{"formula": "compacted SiO₂ glass", "case": "one N2 molecule, transition state at a single cell's bottleneck: centre to nearest atom of the empty glass 1.95 Å, ring composition 8 Si and 8 O, shortest guest–glass separation N···O 2.39 Å", "xc": "r2SCAN+rVV10", "remark": "the glass is a bond-switching model", "total Bader charge of the molecule [e]": -0.03, "bond distance within the molecule [Å]": 1.112, "largest atomic displacement u_max (glass atoms only) [Å]": 0.53, "deformation energy of the glass [eV]": 0.53}